DFT results

Compound & Symmetry & Case & experiment & Method & Remark & net spin moment [μB per atom] \\
\hline
rhombohedral LaFeO3 & R-3c & +2.4% biaxial strain in the (0001) plane & unstrained LaFeO3 (orthorhombic perovskite, Pnma): saturation moment per atom = 0.0088 μB (single crystal, in a saturating field, weak ferromagnetic moment of canted antiferromagnet) & r2SCAN+rVV10 & - & 0.99 \\
LiRuBr4 & I-4, No. 82 & - & - & r2SCAN0 & doubtful: a missing or small moment may come from starting with too little spin, or none & 0.17 \\
VPd3 & R-3m & - & - & LAK & - & 0.37 \\
hexagonal Mn3Ge & - & - & Mn3Ge (D0_22, I4/mmm): saturation moment per atom = 0.23 μB (298 K, composition Mn3.4Ge) & BLYP & - & 2.07 \\
TaVTi4Ga2 & I4/mmm & +2% biaxial strain in the (001) plane, other dimensions held & - & v2-sregTM & - & 0.26 \\
DyY2Si6 & R-3m, No. 166 & - & - & GGA-PBEsol & - & 0.48 \\
TiCo2Pt & P4/mmm, No. 123 & biaxially strained by -0.75% in the (001) plane & - & PBEsol+SOC & - & 0.44 \\
Ti5MoN6 & P-62m, No. 189 & - & - & GGA-PBEsol & - & 0.16 \\
FeNiP & P-62m, No. 189 & under +5.4% shear between [11-20] and [0001] & - & HSE06 & - & 0.99 \\
WMn2Ga & Fm-3m, No. 225 & - & - & LDA & - & 0.13 \\
CuNi2Co3 & P4/mmm, No. 123 & - & - & OFR2 & - & 1.10 \\
Ba2NiTeO6 & Fm-3m, No. 225 & - & - & HSEsol & not the ground state & 0.20 \\
Ir2Cu2Ni & R-3m, No. 166 & - & - & optPBE-vdW & - & 0.02 \\
NbCo5 & P-62m, No. 189 & fixed MnCo5 cell & - & optB88-vdW & - & 0.51 \\
D03 Fe3Ga & Fm-3m & - & - & HSE12 & - & 0.74 \\
Rb2PdCuF6 & Fm-3m & on the lattice of Rb2PdAgF6 & - & r²SCAN & - & 0.10 \\